crystal; space group; theory; heat of formation [eV/atom]
Cs5Mn2S6; C2/c, monoclinic; r²SCAN+rVV10; -1.20
Ce2Al2Sn; Cmcm; r²SCAN; -0.60
TlFe2PdCl8; C2/m, monoclinic; r²SCAN+U+rVV10; -0.92
B2 LuMg; Pm-3m, cubic; r²SCAN; -0.04
Sr6Pd2Au; P-31m, trigonal; r²SCAN; -0.48
Sr2CaRuO6; Fm-3m; r²SCAN; -2.36
Na2ScPuTe4; P2/m, monoclinic; r²SCAN+rVV10; -1.37
K3Dy2HoSe6; C2/m, monoclinic; r²SCAN+rVV10; -2.06